Calculated properties

When substitutional Zn on the Al site in ScFe2Al4 (space group I4/mmm) (on 1 of 16 sublattice sites) is calculated with r2SCAN, the DOS within ~0.4 eV of E_F is 0.526 states/eV per atom, the spin polarization near the Fermi level is -14.32 %, the total spin moment m_s of the cell is 17 Bohr magnetons and the largest single-site spin moment (m_max) is 2.389 Bohr magnetons. When a neutral La antisite on the Cd site in CsLaCdTe3 (space group Cmcm) (36-site supercell) is calculated with r2SCAN, the total spin moment m_s of the cell is 1 Bohr magnetons and the largest single-site spin moment (m_max) is 0.245 Bohr magnetons. We ran TM on a neutral Mo antisite on the Ti site (site 2 of 2) in Ti2MoAl5 (space group P4/mmm) (32-atom supercell, referenced to the pure elements) (remark: doubtful: it includes the strain energy of another functional's geometry) and found that its ΔE_f is 0.44 eV. We ran HSE06 on the (010) surface of Au3Ge2 (space group P-1) (10.5 Å film) (remark: doubtful: it includes the strain energy of another functional's geometry) and found that its surface energy is 0.51 J m-2. When a GdScSi(1 0 0) slab (space group I4/mmm) (slab thickness = 4.2 Å) is calculated with r2SCAN, the electron work function is 3.10 eV. When Hg3STe2 (space group Imm2) is calculated with PBEsol, the lowest zone-center optical phonon frequency (negative if imaginary) is 20.04 1/cm. When a CaLaZnIn(1 1 0) slab (space group F-43m) (slab thickness = 8.0 Å) is calculated with HSE06 (remark: doubtful), the DOS within ~0.2 eV of E_F is 0.438 states/eV per atom. When a BaZnBiSb(1 0 0) slab (space group I4/mmm) (slab thickness = 4.5 Å) is calculated with HISS, the ionization potential (IP) is 4.67 eV. We ran EAM (force field) on a PtPd3(11-20) slab (space group P-6m2) (slab thickness = 5.5 Å) and found that its surface energy is 1.99 J m-2. When the (100) surface of Cd3Zn2SeTe4 (space group I-4m2) (6.6 Å film) is calculated with BEEF-vdW, the conduction band minimum below the vacuum level is 4.24 eV. We ran r2SCAN+rVV10 on substitutional Cu on the Ni site (site 3 of 3) in Pt4PdNi3Ge8 (space group Cm) (on 1 of 6 sublattice sites) and found that its DOS within ~0.4 eV of E_F is 0.296 states/eV per atom. We ran r2SCAN on the (100) surface of Bi2CuO4 (space group I4/mmm) (7.8 Å film) and found that its calculated energy band gap is 0.00 eV. When bulk Bi2CuO4 (P4/ncc) is measured, the band gap is 1.75 eV. When Al2SSe2 (space group Imm2) is calculated with PBEsol, the V/N is 23.7 Å³/atom. We ran PBEsol on Fe6Cr2MoMn3 (space group Immm) and found that its V/N is 11.2 Å³/atom. We ran PET-OMat-S (machine-learned potential) on Li9MgCo2O3 (space group P-3m1) (remark: doubtful) and found that its mixing energy relative to Li3MgO and Li3CoO in the Pm-3m structure is 2.380 meV atom⁻¹. We ran HSE06 on an Y3Rh2NiIn3(10-10) slab (space group P-62m) (slab thickness = 19.3 Å) and found that its calculated energy band gap is 0.00 eV.